{"formula": "SnCSi₂O₈", "sg": "C2, no. 5", "xc": "PBE", "shortest distance from Sn to its first shell of neighbours [Å]": 1.961, "longest distance from Sn to its first shell of neighbours [Å]": 1.994}
{"formula": "CdZnSiTe4", "sg": "Ama2", "xc": "PBEsol", "formation energy [eV/atom]": -0.21}
{"formula": "V₂Mn₂GeSi", "sg": "P4mm, no. 99", "xc": "SevenNet-l3i5 (machine-learned potential)", "remark": "not the ground state", "lowest optical phonon at the zone centre (negative if imaginary) [cm⁻¹]": 112.6}
{"formula": "3C-SiC", "case": "(111) in-plane biaxial strain of +1%, no out-of-plane cell relaxation", "xc": "GFN1-xTB (tight binding)", "calculated smallest direct gap [eV]": 3.771, "measured": "unstrained SiC (cubic, F-43m): smallest direct gap 6.0 eV (300 K)"}